{"compound": "ScIn3O6(10-14) slab", "space_group": "R3", "method": "r2SCAN", "surface energy γ [J/m2]": 1.53}
{"compound": "AgScTe2(10-10) slab", "space_group": "P3m1", "method": "r2SCAN+rVV10", "surface energy γ [J/m2]": 0.46}
{"compound": "Ta7Nb6Te26", "space_group": "Ama2", "method": "r2SCAN+rVV10", "sliding barrier ΔE_slide [meV/Å²]": 0.50, "sliding energy barrier (higher value if there are two interlayer gaps) [meV/Å²]": 0.50}
{"compound": "B2 nickel monoaluminide(221) slab", "space_group": "Pm-3m", "system": "no spin", "method": "r2SCAN", "surface energy γ [J/m2]": 2.12}